Simulation summary

We ran HSE06 ΔSCF on r2SCAN+rVV10 geometries on a C atom (in C4H10O2Sb; bonded to 2 H, O and C; C-O 1.43 Å, C-C 1.51 Å) of the adsorbed product of the step O-H* + Sb(OEt)3 → O-Sb(OEt)2* + EtOH on (101) surface of α-cristobalite SiO2 with a single-silanol density of 4.9 nm⁻² (0.61 nm⁻² coverage) (remark: its lab check passed, but had no case like this; the product may have lower forms; less sure, as electrons probably drifted into a level that the hole pulls down) and found that its BE(C 1s) relative to E_vac of the surface prior to adsorption (single-line experimental calibration) is 291.50 eV.